Simulation summary

Formula, System, Method, Difference in zero-point energy between the transition state and the adsorbed state [eV], "Zero-point vibrational contribution to the energy of the activated complex, relative to the separated reactants [eV]", ΔZPE_ads before reaction [eV], "ZPE correction to the reaction energy, separated reactants → product [eV]"
α-cristobalite SiO₂(101) with 4.9 Q3 silanols (single Si-OH) per nm², "reaction O-SiHMe(OEt)* + O3 → O-SiH(OEt)(OOOMe)* (oxidant's insertion; following O-H* + SiHMe(OEt)2 → O-SiHMe(OEt)* + EtOH; the grafted Si is bonded to one O of the surface), 1.63 nm² cell", r²SCAN+rVV10, -0.01, 0.01, 0.02, 0.16